DFT (r2SCAN) run on Na2CoAlO4 (space group P2/m), (10-1) surface, no spin finished: γ_surf = 1.02 J/m^2
DFT (r2SCAN) run on Y2MgO4 (space group Pbam) finished: formation energy from the elements = -3.48 eV atom⁻¹
r²SCAN+rVV10 run on triclinic Y2MoO7 (yttrium molybdenum oxide) (space group P-1) finished: max. atomic moment = 0.60 μ_B, saturation magnetic polarisation J_s = 0.00 T, energy by which FM order is favored over the best competing order = -13 meV per magnetic atom
DFT (r2SCAN) run on orthorhombic NaYbSiO4 (space group Pnma) (remark: the magnetic order is undecided) finished: max. atomic moment = 0.95 μ_B, saturation magnetic polarisation J_s = 0.13 T, energy by which FM order is favored over the best competing order = 0.0 meV per magnetic atom
r²SCAN+rVV10 run on CuSeS3 (space group C2) finished: mean atomic volume = 23.2 Å3/atom
r²SCAN+rVV10 run on trigonal Hf-Co-Bi compound HfCo2Bi (space group P3) finished: formation energy from the elements = -0.16 eV atom⁻¹
DFT (r2SCAN) run on orthorhombic InGe3N5 (space group Pca21) finished: calculated E_gap = 1.71 eV
DFT (r2SCAN) run on tetragonal Sr2Al2SiO7 (space group P-421m), (001) slab finished: γ_surf = 1.30 J/m^2